Computed values

LDA (VWN) run on HgS in P63/mmc finished: density of states N(E) averaged over approximately EF ± 0.2 eV = 0.248 states/eV per atom, mean Fermi velocity ⟨vF⟩ = 4.370 10⁵ m/s
DFT-LDA run on Y3Ni13B2 in P6/mmm, at 4.5 GPa finished: density of states N(E) averaged over approximately EF ± 0.4 eV = 0.756 states/eV per atom, largest local magnetic moment (spin contribution) = 0.001 μ_B
DFT (PBEsol) run on Mn2SnS4 in No. 65, (001) plane strained biaxially by +1.2% finished: largest S–ligand distance in the first coordination shell = 2.583 angstrom, out-of-plane strain ε⊥ for the (001) orientation = -0.591 %
DFT (PBEsol) run on HfVN2 in No. 187 finished: average nearest-neighbor distance ⟨dNN⟩ = 2.121 angstrom, lattice parameter along the a axis = 2.933 angstrom, c = 5.295 angstrom, V-site bond length averaged over the 6 nearest neighbours = 2.092 angstrom
LAK run on Sr2TiNbO6 in No. 123, uniaxial strain ε = +1.6% along [110] finished: density of states N(E) averaged over approximately EF ± 0.2 eV = 0.207 states/eV per atom
DFT (PBE) run on Mg2TeSe in P-6m2 finished: cell volume per atom = 23.8 A^3/atom
DFT (PBE) run on TiSiC2 in No. 115 finished: me* = 0.51 mₑ
DFT (PBEsol) run on Sn2GeSiO8 in No. 65, under biaxial strain of -1.5% in the (010) plane, other dimensions fixed finished: frequency of the lowest Γ-point optical mode (negative values denote imaginary frequencies) = 91.83 cm^-1, average high-frequency dielectric constant = 4.176, n_avg (long-wavelength limit, mean over directions) = 2.043